DFT results

At the r2SCAN-D4//ωB97X-D3(BJ) level, gaseous ZnBr (name: zinc monobromide) (remark: not checked against measurements) shows a vertical ionization energy of 8.99 eV, an adiabatic ionization energy of 8.89 eV, a vertical electron affinity of 1.90 eV, an adiabatic electron affinity of 2.12 eV and an anion vertical detachment energy of 2.57 eV. At the ωB97M-V//ωB97X-D3(BJ) level, gaseous SnMe(OH)2 (name: dihydroxo(methyl)tin) (remark: not checked against measurements) shows a vertical ionization energy of 8.21 eV, an adiabatic ionization energy of 7.21 eV, a vertical electron affinity of 1.65 eV, an adiabatic electron affinity of 2.28 eV and an anion vertical detachment energy of 2.76 eV.